First-principles data

| crystal | system | functional | remark | Cl 2p3/2 BE (vs. E$_{F}$, one-point calibration to experiment) [eV] |
|---|---|---|---|---|
| bare W(110) | Cl atom (bonded to 3 W of the surface; one of 2 alike) of reacted Cl2 (split into 2 × Cl (on W)), coverage 0.88 per nm² | RPBE ΔSCF on r²SCAN+rVV10 geometries | its lab check passed, but had no case like this; other products may be lower | 199.68 |
| adsorbate-free Mo(110) | Cl atom (bonded to 3 Mo of the surface; one of 4 alike) of reacted MoCl5 (split into ClMo (on Mo) and 4 × Cl (on Mo)), coverage 0.89 per nm² | RPBE ΔSCF on r²SCAN+rVV10 geometries | its lab check passed, but had no case like this; other products may be lower | 199.39 |